Calculations on a Si atom (in C3H9Si; bonded to 3 C, and to P of the surface) of the adsorbed product of the step SiMe3(NMe2) → SiMe3* + NMe2* on clean InP(110) surface (surface coverage 0.68 nm⁻²) with HSE06 ΔSCF on r²SCAN+rVV10 geometries (remark: not checked against measurements; the product may have lower forms) yield a Si 2p3/2 BE shift relative to gas-phase TMSDMA (Si bonded to N and 3 C) of -0.74 eV.
Calculations on an As antisite on the B site in cubic BAs (F-43m, cubic) (charge 0, atom: As with 4 As at 2.40 to 2.43 Å, part of the defect) with r²SCAN ΔSCF (remark: such values missed their lab check) yield an As 3d binding energy shift with respect to the pristine bulk of -0.30 eV, an initial-state component of the arsenic 3d XPS chemical shift, referenced to the defect-free host of 0.17 eV and a core-hole screening component of the arsenic 3d XPS chemical shift vs. the defect-free crystal of -0.47 eV.
Calculations on the fcc Al(111) / about 10 Å of melt-quenched TiN / fcc Al(111) junction (the lowest in energy of 3 small samples, listed from the bottom up, close-packed rows parallel, the two leads aligned) with LAK + Landauer transport (remark: the same calculation in r2SCAN missed its lab check on sharp joins of pure metals; a learned potential made the glass; the film has reacted with the leads) yield a RA product of 3.94 fΩ m², an average reflection probability R of 84.4 % and a specific Landauer conductance (per unit area) of 0.2141 ×10¹⁵ S/m².
Calculations on monoclinic (P21/c) Hf0.5Zr0.5O2 with Y on 12.5% of the cation sites, Ge on 6.25% of the cation sites and compensating vacancies on 3.12% of the O sites (stress-free, one quasi-random Hf13Zr13Y4Ge2O62 cell) with r²SCAN+rVV10 yield an effective coordination number of yttrium of 6.3, an average bond length l<sub>av</sub> of Y of 2.252 Å, an effective coordination number of hafnium of 6.5, an average bond length l<sub>av</sub> of Hf of 2.117 Å, an effective coordination number of zirconium of 6.6 and an average bond length l<sub>av</sub> of Zr of 2.140 Å.
Calculations on an isolated 0.51 nm thick (10-10) slab of TaN (P-6m2, hexagonal) ([0001] transport at 300 K, 4 atomic planes, top and bottom surfaces differ, upper one terminated by Ta) with PBEsol on rescaled r²SCAN geometries (remark: not checked against measurements; a lower magnetic state may have been missed) yield a width-normalised ballistic conductance for a chemical potential shift of -0.2 eV of 6.97 G₀/nm, a width-normalised ballistic conductance for a chemical potential shift of -0.1 eV of 5.35 G₀/nm, a width-normalised ballistic conductance for a chemical potential shift of +0.1 eV of 4.49 G₀/nm and a width-normalised ballistic conductance for a chemical potential shift of +0.2 eV of 4.64 G₀/nm.
With rev-vdW-DF2 on r²SCAN+rVV10 geometries, we obtain for the reaction Si-H + H2S → Si-SH + H2 of one molecule with one Si-H bond in hydrogenated amorphous silicon nitride (SiN:H) with 20% H (modelled as Si44N62H26) (at one 1.48 Å bond picked as typical, with the attacked Si bonded to 2 H and 2 N, and the leaving H to 1 Si) (remark: the same calculation in r2SCAN+rVV10 missed its lab check on reaction energies; the glass is a bond-switching model) an energy of reaction (referenced to the free gas and pristine glass, with the byproduct desorbed to the gas phase, negative when favorable) of 0.16 eV.
With PBE0-D3(BJ) on r²SCAN+rVV10 geometries, we obtain for the reaction Si-C + NH3 → Si-NH2 + H-C of one molecule with one Si-C bond in SiBCN (amorphous, 8 at% H, model formula Si<sub>28</sub>B<sub>24</sub>N<sub>54</sub>C<sub>8</sub>H<sub>10</sub>) (scission of a representative 1.82 Å bond, with 3 N and 1 C around the attacked silicon and 2 B and 2 Si around the leaving carbon, whose other bonds lie 104°, 111° and 119° from it) (remark: not checked against measurements; the glass is a bond-switching model; other bonds change too; this glass's gap and easiest reactions may be those of defects) a pre-reactive complex energy relative to the separated reactants (free molecule and empty glass) of 8.02 eV.
Calculations on a substrate-free HfO<sub>2</sub> film with a thickness of 3 cation layers, cut parallel to the (111) plane of the polar Pca21 crystal (polar axis [001], no adsorbates) with r²SCAN+rVV10 (remark: not checked against measurements) yield a ⟨M–O⟩ bond length of 2-coordinated O at the positive polar (P⁺) termination of 2.04 Å, an average Bader charge on O atoms bonded to 2 cations at the positively polarized surface of -1.30 e, a ⟨M–O⟩ bond length of 3-coordinated O at the positive polar (P⁺) termination of 2.14 Å, an average Bader charge on O atoms bonded to 3 cations at the positively polarized surface of -1.34 e, a ⟨M–O⟩ bond length of 4-coordinated O at the positive polar (P⁺) termination of 2.17 Å and an average Bader charge on O atoms bonded to 4 cations at the positively polarized surface of -1.34 e.
Calculations on the reaction O-H* + Ru(EtCp)(NC4H4) → O-Ru(NC4H4)* + EtCpH (Ru(EtCp)(NC4H4) = (ethylcyclopentadienyl)(pyrrolyl)ruthenium) on a-SiO<sub>2</sub> with a surface OH coverage of 4.1 per nm² (1.45 nm² periodic slab, gas held at 10 Pa) with transition-state theory on HSE06-D3(BJ)//r²SCAN+rVV10 (remark: r2SCAN+rVV10 missed its lab check on sticking probabilities; a lower path may exist; one patch of a glass that a learned potential made; the adsorbed and transition states count from slightly different forms of the surface; the reference surface relaxed to a lower form; the slab has a lower form; with estimated vibrations) yield a log10[k(250 °C)/s⁻¹] for the adsorbed precursor state reacting of -7.9.
With r²SCAN+rVV10, we obtain for a free-standing brookite TiO<sub>2</sub>(210) slab with 6 cation layers (hkl relative to a 9.2 Å × 5.4 Å × 5.1 Å cell, unpassivated) (remark: not checked against measurements) a surface formation energy (mean of both faces) of 1.1 J/m^2 and a magnitude of the vacuum-level step across the film of 0.02 eV.
Calculations on an In atom (with a share of the trapped electrons; neighbours O at 2.21, 2.22, 2.22 and 2.25 Å; H at 1.97 Å; nearest metal In at 2.87 Å; 1.97 Å from the defect) at an O vacancy holding one H (charge -1; as H on metal; the missing O was bonded to 2 In and 1 Zn; nearest metals In at 2.0 Å, In at 2.1 Å, Zn at 2.4 Å, Ga at 2.8 Å and Ga at 2.9 Å) in non-crystalline InGaZnO<sub>4</sub> with r²SCAN (remark: a learned potential made the glass; metals trap two of the electrons, and in HSE06 such forms are almost never as stable as charge +1) yield an additional s electron count in the atom's sphere compared with its defect-free value of 0.05.
Calculations on ReF6 adsorbed on bare Cu(111) (coverage 1.14 per nm², intact) with rev-vdW-DF2 (remark: the same calculation in r2SCAN+rVV10 missed its lab check) yield an adsorption energy, negative when adsorption is favourable of -1.21 eV.
With optB88-vdW//rev-vdW-DF2, we obtain for an adsorbed H atom on Ru(0001) in the presence of preadsorbed ethylcyclopentadienyl (2.5 nm⁻²) (surface cell area 1.59 nm²) (remark: the same calculation in rev-vdW-DF2 missed its lab check on clean surfaces) a ΔE<sub>f</sub> (vs. H<sub>2</sub>(g)) of -0.47 eV.
With RPBE//r²SCAN+rVV10, we obtain for the reaction SiMe3(NEt2) → C7H18NSi* + H* (by C-H scission, with the H going to the surface's N; SiMe3(NEt2) = (diethylamino)trimethylsilane) on clean TiN(100) surface (1.16 nm² supercell) (remark: not checked against measurements) an energy change of reaction from isolated reactants to adsorbed products of 2.25 eV.
Calculations on the reaction Br* + H* → HBr(g) (recombinative desorption) at two neighbouring rebonded atoms at a step's foot (Si-Br and Si-H) on H-covered Si(001)-(2×1) with rebonded SB step edges, apart from the reacting sites (4.73 nm² surface cell) with HSE06-D3(BJ)//r²SCAN+rVV10 (remark: r2SCAN+rVV10 missed its lab check on barriers; no saddle was found) yield an activation barrier of 3.28 eV.
With ωB97M-V//r²SCAN+rVV10, we obtain for the reaction SiHCl3(g) → SiCl3* + H* (dissociative adsorption) at two neighbouring atoms of a step's edge (bare Si and bare Si) on otherwise H-covered 4H-SiC(000-1) with bilayer steps (2.62 nm² cell) (remark: not checked against measurements; a structure isn't fully relaxed; its electronic state is in doubt) an adsorption energy prior to reaction, negative for binding of -0.46 eV and an E<sub>rxn</sub> (product vs. separated reactants) of -3.54 eV.
Calculations on the reaction [C4H7O2]* + Mo(CO)6 → [C4H7O2]Mo(CO)5* + CO at a full inhibitor layer of butanoic acid (bound by nPrCOOH + OH* → C4H7O2* + H2O; 4.5 per nm²) on amorphous Al2O3 with 7.2 OH per nm² (1.11 nm² cell) with r²SCAN+rVV10 (remark: not checked against measurements; one patch of a glass that a learned potential made; the slab has a lower form) yield a transition-state level, with the zero of energy at the separated reactants of 1.08 eV, an activation energy from the adsorbed state of 1.58 eV, an energy change of reaction from isolated reactants to adsorbed products of 0.79 eV and an energy of the separated products relative to the separated reactants of 0.87 eV.
Calculations on a pair of neutral B and Rh atoms in vacuum (lowest-energy state found, with respect to the isolated atoms) with scalar-relativistic PBE0 (remark: not checked against measurements) yield a pair potential V(r) at r = 0.9 Å of 49.08 eV, a pair potential V(r) at r = 1 Å of 25.56 eV, a pair potential V(r) at r = 1.1 Å of 11.99 eV, a pair potential V(r) at r = 1.2 Å of 4.091 eV, a pair potential V(r) at r = 1.3 Å of -0.500 eV and a pair potential V(r) at r = 1.4 Å of -3.102 eV.
Calculations on the reaction MoOF4 → MoOF3* + F* at a full inhibitor layer of (dimethylamino)trimethylsilane (bound by SiMe3(NMe2) → SiC5H14N* + ½ H2; 2.0 per nm²), less one molecule per cell, on bare Mo(110) (1.54 nm² cell, gas at 10 Pa) with transition-state theory on r²SCAN+rVV10 (remark: not checked against measurements; an upper limit; with estimated vibrations) yield a lg of the reactive collision probability at the surface at 400 °C of 0.0.
With LDA on r²SCAN+rVV10 geometries, we obtain for Ce-doped 180° (010) domain wall (Ce on the Hf site) in the polar orthorhombic Pca2_1 phase of HfO<sub>2</sub> (Pbca-type wall (tetragonal X<sub>2</sub>⁻ mode changes sign, polar layers in register), net charge 0, defect at fractional position (0, 0, 0) of the nonpolar parent, wall area 53 Å² per defect) (remark: not checked against measurements) a defect-to-DW binding energy (positive means attraction) of 0.014 eV and an absolute domain-to-domain energy difference of the defect of 0.000 eV.
With optB88-vdW//rev-vdW-DF2, we obtain for the reaction Rh(CH2CHCHCH2)(Cp)* + H* → Rh(CH2CHCHCH2)* + CpH* on Rh(111) (remark: this method puts whole depositions too far uphill) a ΔE of reaction with adsorbates at infinite separation of -0.05 eV.
With r²SCAN, we obtain for W at an interstitial site in wurtzite GaN (total magnetic moment 1 μB for q = +3 and 2 μB for q = +2, metastable configuration at q = +3) (remark: the carrier changes its orbital on the way; such barriers missed their lab check, and real ones can be far lower) a ΔE<sub>b</sub> for e⁻ capture (Marcus), initial charge state +3 of 0.35 eV and a Marcus activation energy for hole capture by the defect in charge state +2 of 0.02 eV.
Calculations on a shorted FeCAP made of (001)-oriented Pca21 Hf<sub>0.5</sub>Zr<sub>0.5</sub>O<sub>2</sub> and Mo(110) electrodes (8 cation layers thick, ordered alloy, bcc Mo strained to match the film, abrupt single-domain model, polarization referenced to cubic fluorite, 1/2 N added per outermost cation at the top interface) with PBEsol on r²SCAN+rVV10 geometries (remark: not checked against measurements) yield a Φ<sub>Bn</sub>(P↑) − Φ<sub>Bn</sub>(P↓), averaged over both interfaces of 0.10 eV and a ΔE (P<sub>up</sub> state minus P<sub>down</sub> state) of -0.17 J/m^2.
Calculations on the gas-phase dissociative electron attachment e⁻ + NbMe3 → NbMe2⁻ + CH3 with ωB97M-V//ωB97X-D3(BJ) (remark: not checked against measurements; a ground state's spin is unsure) yield a 0 K thermochemical limit for the reaction of 2.21 eV.